Simulation summary

According to DFT (PBEsol), a P atom occupying a C lattice site (next to 3 Si and 1 W) in WSiC2 (space group P3m1) (6.25% P doping) has a DOS within ~0.4 eV of EF of 0.315 states/eV per atom.
According to DFT (PBE), Na4PdAu3Pb4 (space group C222) (remark: doubtful: it includes the strain energy of another functional's geometry) has a mixing enthalpy with respect to Fmmm NaAuPb and Fmmm NaPdPb of -3.065 meV per atom.
According to r2SCAN meta-GGA, the (1 0 0) surface of MgHg3ZnTe5 (space group Imm2) (film thickness 4.5 Å) has an E_vac − E_VBM of 5.38 eV.
According to DFT (PBE), Ga substituting for Si (site 2 of 3) in PbSiC2 (space group P3m1) (1 in 9) (remark: doubtful: it includes the strain energy of another functional's geometry) has a substitutional energy of 0.83 eV.
According to DFT (PBEsol), a neutral Sc vacancy defect (8-fold site) in Sc5Si3 (space group P6_3/mcm) (calculated in a cell of 32 atoms) has a mean outward relaxation of the nearest neighbours around the defect of -0.010 Å and a largest displacement of a host atom of 0.161 Å.
At the HSE06@PBE level, the (110) surface of chalcopyrite MgSiN2 (space group I-42d) (8.2 Å film) shows an E_vac − E_CBM of 2.48 eV.
At the r2SCAN meta-GGA level, a neutral Al-on-vanadium antisite defect (site 1 of 3) in TiV3Al2C2 (space group P3m1) (pure-element reservoirs, 32-atom supercell) shows a ΔEf of 1.67 eV.
At the DFT (PBE) level, an As atom occupying a Ge lattice site (next to 4 Ge) in Ge3C (space group P-3m1) (1 out of 24) shows a substitutional energy of 0.36 eV.
At the DFT-LDA level, a slab model of the (110) surface of VB (with a thickness of about 8 Å) shows a calculated band gap of 0.00 eV.
At the HSE06@PBE level, a two-dimensional crystal of Si3H shows an E_vac − E_VBM of 4.97 eV.
At the PBE0@PBE level, the (1 1 0) surface of MgZnO2 (space group P4/mmm) (film thickness 8.6 Å) (remark: doubtful: the step to a band edge, which was taken from another method's bands, may not hold here) shows an E_vac − E_VBM of 6.39 eV.
At the PW91 level, Cd4ZnSeS4 (space group Cm) shows a cell volume per atom of 25.7 Å³/atom.
According to PBE+D3(BJ), the (0 1 0) surface of SnGe5 (space group Imm2) (H-terminated 6.2 Å slab) has an E_vac − E_VBM of 4.32 eV.
At the DFT (PBE) level, a neutral La interstitial in LaB6 (space group Pm-3m) (28-atom cell) shows a DOS within ~0.4 eV of EF of 0.193 states/eV per atom.
According to DFT (PBE), Cu substituting for Mg in MgZnSe2 (space group P63mc) (under +1.2% of biaxial strain in the (0001) plane (on the ordered crystal's own axes), 1 in 8) has a substitutional energy of 2.87 eV.
At the CHGNet 0.3.0 (machine-learned potential) level, the (11-20) surface of 2H-CuScO2 (space group P6_3/mmc) (film thickness 8.0 Å) shows a surface energy γ of 0.75 J m-2.
At the r2SCAN+rVV10 level, a two-dimensional crystal of Bi2Te3 (space group R-3m) (number of layers: 2) shows a calculated direct band gap of 0.894 eV. Experimentally, bulk Bi2Te3 (R-3m) has a smallest direct gap of 0.18 eV.
According to SevenNet-l3i5 (machine-learned potential), CdMgTe2 (space group P3m1) has a highest Gamma-point phonon wavenumber of the calculated cell of 219.8 1/cm.
According to DFT (PBEsol), the (1 0 0) surface of RuCoGeSi (space group P2_1) (film thickness 13.9 Å) has an avg. NN distance rNN of 2.326 Å, a separation of the film's two opposite outermost atomic planes of 12.87 Å and a separation of the closest pair of atoms of 2.261 Å.
According to vdW-DF-cx, the (1 0 0) surface of α-WO3 (space group P4/ncc) (film thickness 7.9 Å) has an E_vac − E_VBM of 8.26 eV.
At the DFT (PBE) level, TiRuO4 (space group Cmmm) shows a cell length a of 6.550 Å, a unit-cell parameter b of 6.666 Å, a c-axis lattice parameter of 2.970 Å, a ρ_calc of 5.454 g cm⁻³, an avg. NN distance rNN of 1.973 Å and a separation of the closest pair of atoms of 1.956 Å.
At the r2SCAN+rVV10 level, a Sn atom occupying a Sb lattice site (site 3 of 4) in Ge2Sb4SeTe7 (space group P1) (1 out of 8) shows a cell length a of 4.185 Å, a unit-cell parameter b of 7.273 Å, a c-axis lattice parameter of 14.17 Å, a doped-site bond distance d_avg, averaged over the 6 nearest neighbours of 3.072 Å and a per-atom volume change ΔV/V0 of -0.686 %.
At the DFT-LDA level, a slab model of the (001) surface of NiSi (thickness of about 8 Å, with substitution of the outermost Si by Al) (remark: doubtful) shows a DOS within ~0.2 eV of EF of 0.355 states/eV per atom.
At the DFT-LDA level, a slab model of the (100) surface of Ga2O3 (thickness of about 12 Å, with substitution of the outermost Ga by Al) shows an E_vac − E_CBM of 4.54 eV.
At the MACE-MPA-0 (machine-learned potential) level, a neutral Mo vacancy defect in W2MoN3 (space group P-6m2) (+2% biaxial (0001) strain, 24-atom supercell, elemental reference states) shows a ΔEf of 0.30 eV.
At the DFT (PBE) level, ZrTa2WC4 (space group Cmmm) shows a cell length a of 6.358 Å, a unit-cell parameter b of 9.000 Å and a c-axis lattice parameter of 3.185 Å.
According to DFT (PBEsol), a neutral Pt vacancy defect in Pt2Si (space group I4/mmm) (calculated in a cell of 24 atoms) has a DOS within ~0.4 eV of EF of 0.315 states/eV per atom.
According to HSE06@PBE, Rh2O3(II)-type In2O3 has a calculated direct band gap of 2.160 eV. In experiments on In2O3 (cubic, Ia-3), the band gap is 2.8 eV (direct).
At the rev-vdW-DF2 level, a two-dimensional crystal of CdCl2-type CoCl2 (number of layers: 2) shows an energy of cleavage of 0.24 J m-2.
According to EAM (force field), the (010) surface of Ta2WMo2 (space group Cm) (4.5 Å film) has a surface energy γ of 2.18 J m-2.
According to DFT (PBEsol), Mg2SnSiN4 (space group I-4) (under +3% of biaxial strain in the (001) plane) has a calculated largest eigenvalue gap in the neighborhood of the Fermi level of 1.983 eV and a calculated E_gap (HOMO-LUMO) of 1.983 eV.
According to rev-vdW-DF2, a two-dimensional crystal of VSeTe (space group P-3m1) (number of layers: 2) has a workfunction of 5.03 eV.